First-principles data

Q: What does r2SCAN give for ZrTa4Ru5 (space group #123)?
A: The average net Bader charge per Zr atom is 1.42 e, the average net Bader charge per Ta atom is 1.23 e and the average net Bader charge per Ru atom is -1.27 e.